First-principles data

C2221 Y3TaO7(110) on R-3m GeSb2Te4(0001) by r²SCAN+rVV10 -> ideal work of separation (W_sep) 0.39 J/m^2, minimum atom–atom distance between film and substrate 2.80 Å, interface dipole (ID) 0.23 eV
Cd0.8125Mg0.1875S0.0625Te0.9375/Cd0.5Mg0.5Te interface, coherently strained to (001)-oriented CdTe by HSE06 + spin-orbit coupling -> CBO (second layer − the first layer) 0.392 eV, VBO (first layer − the second layer) 0.203 eV, calculated bandgap of the first layer 1.454 eV, calculated bandgap of the second layer 2.049 eV
ScRh3 (100)/YCuS2 (100) by r²SCAN+rVV10 (remark: this method failed a lab check: work of separation) -> ideal work of separation (W_sep) 2.38 J/m^2
Cm AlGa3N4(010) [wurtzite (11-20)] on I4/mcm TlSe(110) by r²SCAN+rVV10 -> ideal work of separation (W_sep) 0.41 J/m^2, minimum atom–atom distance between film and substrate 2.59 Å, interface dipole (ID) 0.66 eV